When ZnGa2GeN4 [Pmn21] is calculated with G₀W₀@r2SCAN (with r2SCAN's spin-orbit coupling added), the calculated least direct gap by G0W0 with spin-orbit coupling is 3.41 eV and the calculated excess of the least direct gap over the band gap by G0W0 with spin-orbit coupling is 0.00 eV. When monoclinic AuGeI5 [C2/c, #15] is calculated with G₀W₀@r2SCAN (with r2SCAN's spin-orbit coupling added), the calculated least direct gap by G0W0 with spin-orbit coupling is 2.66 eV and the calculated excess of the least direct gap over the band gap by G0W0 with spin-orbit coupling is 0.09 eV. We ran G₀W₀@r2SCAN (with r2SCAN's spin-orbit coupling added) on rhombohedral ZnSn(BO3)2 [R-3, #148] and found that its calculated least direct gap by G0W0 with spin-orbit coupling is 6.45 eV and its calculated excess of the least direct gap over the band gap by G0W0 with spin-orbit coupling is 0.41 eV. We ran G₀W₀@r2SCAN (with r2SCAN's spin-orbit coupling added) on monoclinic ZnBe2Te3 (zinc beryllium telluride) [Cc, #9] and found that its calculated least direct gap by G0W0 with spin-orbit coupling is 3.40 eV and its calculated excess of the least direct gap over the band gap by G0W0 with spin-orbit coupling is 0.49 eV. When tetragonal MgCdZn2O4 (magnesium cadmium zinc oxide) [I-42m, #121] is calculated with G₀W₀@r2SCAN (with r2SCAN's spin-orbit coupling added), the calculated least direct gap by G0W0 with spin-orbit coupling is 2.89 eV and the calculated excess of the least direct gap over the band gap by G0W0 with spin-orbit coupling is 0.00 eV. We ran G₀W₀@r2SCAN (with r2SCAN's spin-orbit coupling added) on rhombohedral Bi3InS6 (bismuth indium sulfide) [R3m, #160] and found that its calculated least direct gap by G0W0 with spin-orbit coupling is 0.92 eV and its calculated excess of the least direct gap over the band gap by G0W0 with spin-orbit coupling is 0.00 eV. We ran G₀W₀@r2SCAN (with r2SCAN's spin-orbit coupling added) on monoclinic Cd2ZnTe3 (cadmium zinc telluride) [Cc, #9] and found that its calculated least direct gap by G0W0 with spin-orbit coupling is 1.72 eV and its calculated excess of the least direct gap over the band gap by G0W0 with spin-orbit coupling is 0.00 eV. We ran G₀W₀@r2SCAN (with r2SCAN's spin-orbit coupling added) on FeSi-type RuSi and found that its calculated least direct gap by G0W0 with spin-orbit coupling is 0.48 eV and its calculated excess of the least direct gap over the band gap by G0W0 with spin-orbit coupling is 0.11 eV. When tetragonal Hg5Ga2Se8 (mercury gallium selenide) [I-4m2, #119] is calculated with G₀W₀@r2SCAN (with r2SCAN's spin-orbit coupling added), the calculated least direct gap by G0W0 with spin-orbit coupling is 0.85 eV and the calculated excess of the least direct gap over the band gap by G0W0 with spin-orbit coupling is 0.00 eV. We ran G₀W₀@r2SCAN (with r2SCAN's spin-orbit coupling added) on ZnSe [P63mc] and found that its calculated least direct gap by G0W0 with spin-orbit coupling is 2.65 eV and its calculated excess of the least direct gap over the band gap by G0W0 with spin-orbit coupling is 0.00 eV. When monoclinic AgGaGe2Se6 [Cc, #9] is calculated with G₀W₀@r2SCAN (with r2SCAN's spin-orbit coupling added), the calculated least direct gap by G0W0 with spin-orbit coupling is 2.45 eV and the calculated excess of the least direct gap over the band gap by G0W0 with spin-orbit coupling is 0.03 eV. We ran G₀W₀@r2SCAN (with r2SCAN's spin-orbit coupling added) on monoclinic Mg2CdSe3 (magnesium cadmium selenide) [Cc, #9] and found that its calculated least direct gap by G0W0 with spin-orbit coupling is 3.39 eV and its calculated excess of the least direct gap over the band gap by G0W0 with spin-orbit coupling is 0.00 eV.